Compound & Case & Functional & Remark & Energy barrier measured from the isolated adsorbed reactants [eV] \\
\hline
the reaction CH2CCH* + O* → CHCCH* + OH* on Mo(321) & - & RPBE//rev-vdW-DF2 & - & 1.57 \\
reaction Ru(acac)2(CO)2* + H* → Ru(acac)(CO)2* + Hacac* on Ru(10-15) & Hacac: acetylacetone (enol), acac: acetylacetonate & r²SCAN+rVV10//rev-vdW-DF2 & the same calculation in rev-vdW-DF2 missed its lab check; a lower path, on which other bonds change too, may exist; only an estimate, as no saddle converged & 0.68 \\